First-principles data

r2SCAN run on Bi₂Pb₂O₇ (Fd3̄m, #227) (remark: doubtful: the average over energy may be far from the value at the Fermi level itself, and can even change the other way) finished: electronic DOS in a window of about ±0.4 eV centered on the Fermi energy = 0.313 states/eV per atom
GW (G₀W₀@LDA) run on K₂BrCl (P4/mmm, #123) finished: computed band gap Eg = 6.87 eV
MACE-MPA-0 (machine-learned potential) run on GaAlN2 (Pmn21), +1.5% biaxial strain in the (100) plane finished: E(ε) − E(0) = 5.633 meV per atom, mean in-plane stress (negative in compression) = 5.362 GPa
PBE run on TaV₂MoSe₆ (R3, #146), biaxially strained by +2.25% in the (0001) plane (remark: doubtful: the smearing may have much effect on the result) finished: net magnetization = 0.28 Bohr magnetons per atom